| Formula | Symmetry | Method | Debye temperature derived from elastic moduli [K] |
|---|---|---|---|
| Hf2W | C2/m | PBEsol | 244.4 |
| Ag2CdGeSeSTe2 | Cm | PBEsol | 175.4 |